Crystal, System, Method, H···C separation in the nascent bond [Å], H–C Mayer bond order (forming bond)
the transition state of the gas-phase protolysis Si(CH3)2(N(CH3)2)(OCH3) + CH3OH → Si(CH3)(N(CH3)2)(OCH3)2 + CH4, singlet path, ωB97X-D3(BJ), 1.53, 0.33